{"formula": "C DB with three Si nearest neighbours near the interface of SiO2/4H-SiC, polar faces", "case": "0.8 Å into the 4H-SiC from interface 2, the C face, (000-1), of 4H-SiC against SiO2, total charge 0, reaction: C-H + HF → C-F + H2", "xc": "r2SCAN", "remark": "one path at one site in one model; only H's modes are counted, with one too many at the saddle; not checked against measurements", "ZPE correction to the forward barrier (H) [eV]": -0.175, "forward-barrier shift from zero-point motion with deuterium [eV]": -0.124, "ZPE correction to the reverse activation energy (H) [eV]": 0.051, "zero-point correction to the reverse barrier with deuterium [eV]": 0.036, "zero-point energy contribution to ΔE of reaction, with hydrogen [eV]": -0.225, "ZPE correction to the reaction energy (D) [eV]": -0.159}